crystal	theory	remark	surface-diffusion hop rate per path, lowest-barrier direction, 25 °C [s⁻¹]	surface-diffusion hop rate per path, lowest-barrier direction, 100 °C [s⁻¹]	surface-diffusion hop rate per path, lowest-barrier direction, 250 °C [s⁻¹]
single Mo adatom on the Zr(0001) surface	transition-state theory on r2SCAN+rVV10 with PBEsol's prefactor	this method missed its lab check on barriers; functionals disagree on its spin; the slab's magnetism may be an artefact	4.7e+09	1.6e+10	6.5e+10